{"formula": "substrate-free Hf0.5Zr0.5O2 film with a thickness of 8 cation layers, cut parallel to the (110) plane of the polar Pca21 crystal", "case": "[001] polar axis, layer-by-layer Hf/Zr ordering, biaxial strain ε = -3%, adsorbate-free", "xc": "r2SCAN+rVV10", "remark": "not checked against measurements", "bulk stress σxx at the same strain (x along the 4.91 Å in-plane cell edge, tension positive) [GPa]": -12.99, "σ22 for bulk material strained to match the film (axis 2 in-plane and perpendicular to the 4.91 Å cell edge, tension positive) [GPa]": -15.57, "abs(σxy) of the bulk at equal strain (x ∥ 4.91 Å cell edge, xy = film plane) [GPa]": 0.02}